Crystal & Space group & System & Functional & Remark & Result \\
\hline
holmium iron carbide HoFe3C2 & P6/mmm & - & GGA-PBEsol & - & net spin moment 0.89 Bohr magnetons per atom \\
Au-Cu compound Au6Cu & P4/mmm & neutral Au vacancy (12-fold site), 28-atom cell & vdW-DF3-opt1 & - & density of states N(E) averaged over approximately EF ± 0.4 eV 0.267 states/eV per atom \\
Mo2STe3 & P-6m2 & Fe substituting for Mo (site 1 of 3), 1 in 12 & BEEF-vdW & - & energy of substitution 2.52 eV \\
Ge2Mg4N8SiSn & C2 & - & DFT-LDA & doubtful: it includes the strain energy of another functional's geometry & formation energy per atom -1.05 eV per atom \\
Lu6AsS4 & Cmcm & - & r²SCAN & - & formation energy per atom -1.82 eV per atom \\
Ge2Si2Ti5W (100) surface & Cmmm & 7.1 Å film & r2SCAN+SOC & - & density of states N(E) averaged over approximately EF ± 0.2 eV 0.855 states/eV per atom \\
Hf-Ta-Fe compound Hf5TaFe4 & P4/mmm & - & PET-OMat-S (machine-learned potential) & - & elastic stiffness constant C44 65.99 GPa; isotropic Poisson ratio (VRH) 0.308; longitudinal sound speed in the polycrystalline material 4.415 km s⁻¹; polycrystalline shear wave velocity 2.327 km s⁻¹; Debye temperature derived from elastic moduli 305.2 K \\
strontium cobalt tantalum oxide Sr2CoTaO6 & Fm-3m & substitutional Ir on the Co site, 1 in 4 & HSE & doubtful: a hybrid seldom loses a moment, so this one has probably kept a false state from its start & computed maximum gap around the Fermi energy 1.703 eV; computed HOMO-LUMO gap 1.180 eV; M_tot per cell 0.000 μB; largest local magnetic moment (spin contribution) 0.001 μB \\
magnesium niobium oxide Mg3Nb6O11 & P-3m1 & substitutional As on the Mg site (4-fold site), 1 in 6 & r²SCAN & - & lattice parameter a 6.069 Å; c lattice constant 7.492 Å; mean dopant–neighbour distance over the 4 closest atoms 2.026 Å; change in average atomic volume 1.017 % \\
Co-Mn compound CoMn & Pm-3m & - & MEAM (force field) & - & mean atomic volume 11.4 Å³ per atom \\
Sn2S3Te & - & Sb substituting for S (site 2 of 3) in a sheet, 1 in 18 & r2SCAN+SOC & doubtful & WF 5.68 eV \\
Cd4Mg2S4SeTe & Cm & - & SevenNet-0 (machine-learned potential) & - & formation energy per atom -0.82 eV per atom \\
Y3Sc7 & C2/m & (010) surface, 9.4 Å film & GGA-PBEsol & - & WF 2.88 eV \\
BrCl5MnRb2 & I4mm & neutral Cl on the Br site, 36-atom cell, from the pure elements & HSE & doubtful: it includes the strain energy of another functional's geometry & defect formation enthalpy ΔHf -0.34 eV \\
TaMoCo5Al & Amm2 & neutral Co-on-Mo antisite, 32-atom cell & r2SCAN+rVV10 & doubtful: the cells may be in different spin or electronic states, so their differences needn't come from the stated change & density of states N(E) averaged over approximately EF ± 0.4 eV 0.689 states/eV per atom; spin polarization near EF -13.56 %; M_tot per cell 5.497 μB \\
hafnium oxide HfO2 & C2/m & (110) facet, 8.9 Å film & r²SCAN & - & IP 7.46 eV \\